DFT results

- baddeleyite-type hafnium oxide, interstitial H atom paired with the O self-interstitial, charge -1, C1 symmetry, atom: the defect's H, with 1 O and 2 Hf as neighbours: DFT (r2SCAN) distance H···O (to the nearest acceptor that the O-H faces) 1.94 Å, distance O···O (to the nearest acceptor that the O-H faces) 2.88 Å, angle O-H···O (to the nearest acceptor that the O-H faces) 163 degrees
- homogeneous gas-phase protolytic reaction between Rh(CH2CHCH2)(CO)2 and HCOOH producing Rh(HCOO)(CO)2 and CH3CHCH2: ωB97X-D3(BJ) activation entropy at 298 K and 1 bar (from separated reactants, singlet path) -171.7 J/(mol K), zero-point contribution to the activation enthalpy (from separated reactants, singlet path) -9.1 kJ/mol
- W(110) with a (2×1) array of threefold-coordinated O adatoms at a coverage of 0.5 ML, tetrakis(ethylmethylamido)hafnium adsorbed, 1.13 nm² surface unit cell, gas-phase pressure of 10 Pa: transition-state theory on r2SCAN+rVV10 (remark: not checked against measurements; crowded by its periodic images) log10 of the equilibrium fractional coverage by the intact molecule, ignoring reactions (250 °C) 0.0
- the gas-phase dissociation AlCl2(NHtBu) → AlCl(NHtBu) + Cl: B2GP-PLYP-D3(BJ)//ωB97X-D3(BJ) (remark: not checked against measurements) bond dissociation energy at 0 K 5.01 eV
- low-density a-InGaZnO4 (ρ = 4.75 g/cm³), O atom (neighbours Ga at 1.80 Å (which has 3 O), Zn at 1.89 Å (4 O), Zn at 1.96 Å (4 O); 2.88 Å from the defect) at an O vacancy holding one H (charge 0; as H on metal; the missing O was bonded to 1 Ga and 3 Zn; nearest metals Ga at 1.6 Å, Zn at 1.8 Å, Zn at 2.2 Å, Zn at 3.7 Å and Zn at 3.8 Å): HSE06 on r2SCAN geometries (remark: a learned potential made the glass; this form is never the stable one in HSE06) net s spin on the atom (in its PAW sphere) 0.008 electrons, net p spin on the atom (in its PAW sphere) 0.077 electrons
- H interstitial in an amorphous In-Zn mixed oxide (In:Zn = 1:1 by moles of metal), independent structural model 7 with 162 atoms: r2SCAN + transition-state theory (remark: a learned potential made the glass; not checked against measurements) ratio of the proton's diffusivity to the deuteron's (at 100 °C) 1.9, ratio of the proton's diffusivity to the deuteron's (at 200 °C) 1.8, ratio of the proton's diffusivity to the deuteron's (at 300 °C) 1.7, ratio of the proton's diffusivity to the deuteron's (at 400 °C) 1.6
- amorphous indium gallium zinc oxide with an atomic ratio of In:Ga:Zn = 3:1:2, O atom (bonded to 2 In, 1 Ga and 1 Zn; 2.92 Å from the defect) at interstitial H (charge -1; as a hydroxyl; nearest metals In at 2.7 Å, In at 2.8 Å, In at 2.8 Å, Ga at 2.9 Å and Zn at 3.3 Å): HSE06 on r2SCAN geometries (remark: such values missed their lab check; a learned potential made the glass; it may ionize in a larger cell; metals trap two of the electrons, and in HSE06 such forms are almost never as stable as charge +1) quadrupole coupling C_Q of ¹⁷O -2.61 MHz
- HF2⁻ attack on a SiH(GeH3)2-GeH3 cluster representing SiGe with Si–Ge bond rupture in aqueous medium, 3 additional explicit water molecules, 1 M etchant, associative mechanism: r2SCAN-D4/SMD//B3LYP-D4 (remark: this method missed its lab check; no saddle was found, so a constrained structure stands in for it) Gibbs energy of the second transition state relative to the separated reactants (Si-Ge breaks, 25 °C) 92.7 kJ/mol
- CHF3 adsorbed on the Mo(110)(2×1)-O surface with O in threefold hollows at 1/2 ML, molecularly adsorbed at 0.89 per nm²: vdW-DF2 (remark: not checked against measurements) adsorption energy (negative if bound) -0.29 eV
- bond scission in CHCHCCH* to give CHCHC* and CH* on NiSi(010) with a mixed Ni–Si termination (axis convention b < a < c): optB88-vdW//rev-vdW-DF2 (remark: not checked against measurements) reaction energy (each species adsorbed separately) -0.03 eV
- surface step Rh(CH3C(O)CHC(CH2)O)(C2H4)2* → Rh(C2H4)2* + CH3C(O)CHC(CH2)O* on the Rh(211) surface: optB88-vdW//rev-vdW-DF2 (remark: the same calculation in rev-vdW-DF2 missed its lab check) activation barrier from the adsorbed reactant 0.87 eV
- amorphous In-Ga oxide (In:Ga = 1:1), O atom (bonded to 2 In and 1 Ga; 3.80 Å from the defect) at an O vacancy (charge +2; the missing O was bonded to 3 In and 1 Ga; nearest metals In at 2.2 Å, Ga at 2.3 Å, In at 2.5 Å, In at 2.6 Å and Ga at 3.8 Å): HSE06 on r2SCAN geometries (remark: such values missed their lab check; a learned potential made the glass; the sign means little, as η is near 1) quadrupole coupling C_Q of ¹⁷O 6.32 MHz
- C-doped GaAs (F-43m, 8.1×10²⁰ cm⁻³, 3.7% of As sites substituted), periodically doped with neutral impurities, r2SCAN cell parameters from before doping, excluding SOC: HSE06 on r2SCAN geometries (remark: this method missed its lab check) calculated change in the band gap (undoped host with as many holes in jellium) -0.024 eV, rise of the absorption edge (undoped host with as many holes in jellium) 0.465 eV, optical effective mass (undoped host with as many holes in jellium) 0.404 m_e, unscreened plasma energy (undoped host with as many holes in jellium) 1.67 eV
- amorphous indium gallium zinc oxide with an atomic ratio of In:Ga:Zn = 1:3:2, O atom (neighbours Ga at 1.90 Å (which has 3 O), Ga at 1.91 Å (4 O), Zn at 2.17 Å (5 O), In at 2.19 Å (5 O); 2.96 Å from the defect) at an O vacancy (charge 0; the missing O was bonded to 1 In and 2 Ga; nearest metals Ga at 1.5 Å, Ga at 1.6 Å, In at 2.7 Å, Zn at 3.3 Å and In at 3.5 Å): HSE06 ΔSCF on r2SCAN geometries (remark: not checked against measurements; a learned potential made the glass) core-level O 1s binding-energy shift (relative to its element's mean in the defect-free film) 0.30 eV
- C outdiffusion at Ir(211) (stepped surface), initial state: most stable subsurface site down to 2.15 Å, final state: most stable surface site, 1.4 C atoms nm⁻²: RPBE + harmonic transition-state theory on rescaled rev-vdW-DF2 geometries and vibrations log10 of the rate constant in s⁻¹ (200 °C) 12.4, log10 of the rate constant in s⁻¹ (300 °C) 12.5, log10 of the rate constant in s⁻¹ (400 °C) 12.6
- amorphous indium gallium zinc oxide with an atomic ratio of In:Ga:Zn = 5:1:3, O atom (bonded to 1 Ga and 2 Zn; 3.09 Å from the defect) at interstitial H (charge -1; as H on metal; nearest metals In at 1.8 Å, Zn at 1.9 Å, In at 2.7 Å, Zn at 2.8 Å and Zn at 3.6 Å): HSE06 on r2SCAN geometries (remark: such values missed their lab check; a learned potential made the glass; usually not the lowest form at this charge) quadrupole coupling C_Q of ¹⁷O 5.03 MHz
- the reaction Si2H6* → 2 SiH3* on Cu(111): harmonic transition-state theory on optB88-vdW//rev-vdW-DF2 (remark: the same calculation in rev-vdW-DF2 missed its lab check on barriers; it probably has a faster way to split) log10 of the backward rate constant in s⁻¹ (300 °C, per site at unit coverages) 9.6, log10 of the reaction probability per collision from the gas (300 °C) 0.0
- molybdenite (molybdenum disulfide) (space group P63/mmc), interstitial B atom: hybrid DFT (HSE06) (remark: a lower state may be missing; a charge may not be stable; this method missed its lab check) transition level above valence band (+3/+1) 0.06 eV, transition level below conduction band (+3/+1) 1.39 eV
- single missing O atom in a stack of monoclinic HfO2(010) between two TiN(001) electrodes with 7.5 further O atoms per nm², interface #1, 4.6 Å from the electrode's outermost atomic layer, in the monoclinic phase of HfO2, CN = 4 (Hf), 9.4×10¹³/cm²: LAK (remark: one site in one model; only metastable here; not checked against measurements) formation energy at the electrode's Fermi level (against O2 molecules) 6.12 eV, scavenging energy to move this site's O into the electrode (negative if favourable) (on an inner site of the electrode's N, which is pushed towards the interface or into it) 5.55 eV, scavenging energy to move this site's O into the electrode (negative if favourable) (in a vacancy of N that the electrode already has) 0.93 eV, energy to move this site's O to the nearer interface (negative if favourable) 3.87 eV
- NH2(a) + O(a) → NH(a) + OH(a) on tetragonal WSi2(112) (Si-terminated): harmonic transition-state theory on rev-vdW-DF2 (remark: this method missed its lab check on barriers) log10 of the backward rate constant in s⁻¹ (300 °C, per site at unit coverages) 3.8
- α-AlF3(01-12) at its fivefold site, reaction Al* + 3 F* + 3 SiBr4(g) → Al vacancy + AlBr3(g) + 3 SiFBr3(g) at a top Al atom (originally bonded to 5 F), 1.92 nm² cell: rev-vdW-DF2//r2SCAN+rVV10 (remark: r2SCAN+rVV10 missed its lab check on which materials etch) overall reaction energy per atom removed 4.05 eV
- α-cristobalite SiO2(101) with 4.9 single silanols per nm², reaction O-Hf(NEtMe)3* + NH3 → O-Hf(NH2)(NEtMe)2* + HNEtMe (co-reactant's ligand exchange; following O-H* + Hf(NEtMe)4 → O-Hf(NEtMe)3* + HNEtMe; the grafted Hf is bonded to one O and one OH of the surface), 1.63 nm² cell: RPBE//r2SCAN+rVV10 (remark: not checked against measurements; includes a rearrangement after desorption; other bonds change too) desorption energy of the gaseous product -2.09 eV
- gas-phase ion-pair formation e⁻ + Te(OMe) → Te⁻ + OCH3⁺ (rearranged) + e⁻: CCSD(T)//ωB97X-D3(BJ) (remark: not checked against measurements) thermochemical threshold energy at 0 K 7.41 eV
- a free-standing (110) film of 6 cation layers cut from tetragonal (P42/nmc) Hf0.5Zr0.5O2, indexed on a 3.6 × 3.6 × 5.2 Å cell, Hf and Zr in alternate planes, at +1.5% biaxial strain, bare, held to its symmetry: HSE06 on r2SCAN+rVV10 geometries (remark: this method missed its lab check; keeps its phase only while its symmetry is held; the k-mesh can miss a band edge) ionisation energy (from the bulk band edge, mean of both faces) 8.72 eV
- rutile GeO2 (space group P42/mnm), vacancy of Ge, charge -2, spin 1, about Ci symmetry, nucleus: Ge with 6 O at 1.77 to 1.95 Å, 3.5 Å from the atom with the most spin, mean of 2 alike: PBEsol on HSE06 geometries quadrupole coupling eQVzz/h of ⁷³Ge 42.7 MHz, net spin on the atom (in its Voronoi cell) -0.001 electrons
- WCl6/a-Al2O3 with 7.2 surface OH groups per nm², molecularly adsorbed at 0.90 per nm²: r2SCAN+rVV10 (remark: one small patch, and a learned potential made the glass; the surface is metastable, as it has a lower form; a bond of the surface opens) net Bader charge on the adsorbate -0.08 e, vacuum level shift on adsorption 0.19 eV
- the gas-phase dissociative ionization e⁻ + RuI2(CO) → RuI2 + CO⁺ + 2 e⁻: PBE0-D3(BJ)//ωB97X-D3(BJ) (remark: not checked against measurements) thermochemical threshold energy at 0 K 15.71 eV
- electron-impact ion-pair formation from gas-phase ScFCl2 giving ScCl2⁺ and F⁻: ωB97M-V//ωB97X-D3(BJ) (remark: not checked against measurements) thermochemical threshold energy at 0 K 10.52 eV
- polar Pca2₁ phase of Hf0.5Zr0.5O2 with 3.12 cat.% Be and compensating vacancies on 1.56% of O sites, (111) thin film under 0% biaxial strain, one quasirandom Zr16Hf15BeO63 supercell: DFT (LDA) (remark: not checked against measurements) lattice constant a 5.192 Å, lattice constant b 5.002 Å, lattice constant c 5.026 Å
- LuZn3 (space group Pnma), r2SCAN structure, axes b < a < c: DFT (r2SCAN) product ρλ of resistivity and mean free path (constant mean free path, along a) 15.2 ×10⁻¹⁶ Ω m², product ρλ of resistivity and mean free path (constant mean free path, along b) 12.8 ×10⁻¹⁶ Ω m², product ρλ of resistivity and mean free path (constant mean free path, along c) 24.8 ×10⁻¹⁶ Ω m², product ρλ of resistivity and mean free path (constant mean free path, from the conductivity's mean over directions) 16.3 ×10⁻¹⁶ Ω m²
- an isolated pair of neutral P and Nb atoms, lowest electronic state found, relative to the separate atoms: scalar-relativistic ωB97M-V (remark: not checked against measurements) interaction energy (1.1 Å apart) 69.77 eV, interaction energy (1.2 Å apart) 43.68 eV, interaction energy (1.3 Å apart) 27.15 eV, interaction energy (1.4 Å apart) 16.42 eV, interaction energy (1.5 Å apart) 8.861 eV, interaction energy (1.6 Å apart) 3.794 eV
- (0001) surface of β-Si3N4 bearing 6.0 NH2 and 6.0 NH per square nanometer, band of the bend of CH bonded to two C and Hf (the 5th highest in wavenumber of 5 such; 5 modes per cell) at the reacting site after the step N-H* + Hf(MeCp)2Me(OMe) → N-Hf(MeCp)2(OMe)* + CH4, computational cell 1.5 nm² in area: DFT-PBEsol (remark: such values missed their lab check in r2SCAN+rVV10; the product may have lower forms) harmonic wavenumber (intensity-weighted mean) 788 cm-1